r2SCAN meta-GGA predicts that Co2S3 (space group R-3) has a Co 3d electron count per atom (filled states) of 7.6, a DOS-weighted average of E − E_F over occupied Co 3d states of -2.18 eV, a S 3p electron count per atom (filled states) of 4.5 and a DOS-weighted average of E − E_F over occupied S 3p states of -4.05 eV.
r2SCAN meta-GGA predicts that VCrGe (space group Pnma) has a Ge 4p electron count per atom (filled states) of 3.2 and a DOS-weighted average of E − E_F over occupied Ge 4p states of -3.89 eV.
r²SCAN+rVV10 predicts that ordered Cs1.5Rb0.5TeO3 (space group P-3m1) has a Te 5p electron count per atom (filled states) of 2.1, an occupied Te 5p band center relative to the valence band maximum of -3.38 eV, an O 2p electron count per atom (filled states) of 5.1 and an occupied O 2p band center relative to the valence band maximum of -1.47 eV.
r2SCAN meta-GGA gives YRu2Zn2C (space group P4/mmm) a C 2p electron count per atom (filled states) of 3.2 and a DOS-weighted average of E − E_F over occupied C 2p states of -4.67 eV.
r2SCAN meta-GGA gives BaAgCrSe3 (space group P21/m) an Ag 4d electron count per atom (filled states) of 9.8, an occupied Ag 4d band center relative to the valence band maximum of -4.21 eV, a Ba 5p electron count per atom (filled states) of 6.0, an occupied Ba 5p band center relative to the valence band maximum of -13.38 eV, a Cr 3d electron count per atom (filled states) of 4.7 and an occupied Cr 3d band center relative to the valence band maximum of -2.49 eV.
r2SCAN meta-GGA gives La2Rh4SnP3 (space group P-4m2) a Sn 5s electron count per atom (filled states) of 1.3, a DOS-weighted average of E − E_F over occupied Sn 5s states of -7.87 eV, a Sn 5p electron count per atom (filled states) of 2.4, a DOS-weighted average of E − E_F over occupied Sn 5p states of -3.85 eV, a P 3p electron count per atom (filled states) of 3.5 and a DOS-weighted average of E − E_F over occupied P 3p states of -4.47 eV.
r2SCAN meta-GGA predicts that Co2Zn (space group I4/mmm) has a Co 3d electron count per atom (filled states) of 7.9, a DOS-weighted average of E − E_F over occupied Co 3d states of -2.60 eV, a Zn 3d electron count per atom (filled states) of 10 and a DOS-weighted average of E − E_F over occupied Zn 3d states of -7.68 eV.
r²SCAN+rVV10 predicts that Rb2PdSe16 (space group P-4b2) has a Rb 4p electron count per atom (filled states) of 6.0, an occupied Rb 4p band center relative to the valence band maximum of -11.35 eV, a Pd 4d electron count per atom (filled states) of 9.1, an occupied Pd 4d band center relative to the valence band maximum of -2.61 eV, a Se 4p electron count per atom (filled states) of 4.2 and an occupied Se 4p band center relative to the valence band maximum of -3.23 eV.
r2SCAN meta-GGA predicts that Sc3MgN (space group Cm) has a Sc 3d electron count per atom (filled states) of 1.8, a DOS-weighted average of E − E_F over occupied Sc 3d states of -1.59 eV, a N 2p electron count per atom (filled states) of 4.2 and a DOS-weighted average of E − E_F over occupied N 2p states of -4.30 eV.
r²SCAN+rVV10 predicts that BaCeAg2Cl8 (space group P-1) has an Ag 4d electron count per atom (filled states) of 9.9, an occupied Ag 4d band center relative to the valence band maximum of -1.74 eV, a Ba 5p electron count per atom (filled states) of 6.0, an occupied Ba 5p band center relative to the valence band maximum of -11.42 eV, a Ce 5d electron count per atom (filled states) of 1.8 and a Ce 4f electron count per atom (filled states) of 1.0.
r2SCAN meta-GGA predicts that Mg4Pt2AgAu (space group R-3m) has a Pt 5d electron count per atom (filled states) of 9.5, a DOS-weighted average of E − E_F over occupied Pt 5d states of -3.13 eV, an Ag 4d electron count per atom (filled states) of 9.9, a DOS-weighted average of E − E_F over occupied Ag 4d states of -5.49 eV, an Au 5d electron count per atom (filled states) of 9.8 and a DOS-weighted average of E − E_F over occupied Au 5d states of -5.22 eV.
r2SCAN meta-GGA predicts that Cu5AuZnGa2 (space group Cmc2_1) has a Ga 4s electron count per atom (filled states) of 1.4, a DOS-weighted average of E − E_F over occupied Ga 4s states of -6.87 eV, a Ga 4p electron count per atom (filled states) of 2.7 and a DOS-weighted average of E − E_F over occupied Ga 4p states of -3.98 eV.
r²SCAN+rVV10 gives ScPTe (space group Pmmn) a Sc 3d electron count per atom (filled states) of 1.9, a DOS-weighted average of E − E_F over occupied Sc 3d states of -2.36 eV, a P 3p electron count per atom (filled states) of 3.5, a DOS-weighted average of E − E_F over occupied P 3p states of -3.78 eV, a Te 5s electron count per atom (filled states) of 1.8 and a DOS-weighted average of E − E_F over occupied Te 5s states of -10.74 eV.
r2SCAN meta-GGA gives Ca3CuIn3Sn2 (space group P-62m) a Cu 3d electron count per atom (filled states) of 9.7, a DOS-weighted average of E − E_F over occupied Cu 3d states of -3.01 eV, an In 5s electron count per atom (filled states) of 1.3, a DOS-weighted average of E − E_F over occupied In 5s states of -5.59 eV, an In 5p electron count per atom (filled states) of 2.5 and a DOS-weighted average of E − E_F over occupied In 5p states of -2.85 eV.
r²SCAN+rVV10 predicts that Rb2MoS3 (space group P-1) has a Rb 4p electron count per atom (filled states) of 6.0, an occupied Rb 4p band center relative to the valence band maximum of -11.76 eV, a Mo 4d electron count per atom (filled states) of 5.0, an occupied Mo 4d band center relative to the valence band maximum of -3.74 eV, a S 3p electron count per atom (filled states) of 4.7 and an occupied S 3p band center relative to the valence band maximum of -3.53 eV.
r2SCAN meta-GGA predicts that Zr4Co3In16 (space group P4/mmm) has an In 5p electron count per atom (filled states) of 2.1 and a DOS-weighted average of E − E_F over occupied In 5p states of -3.86 eV.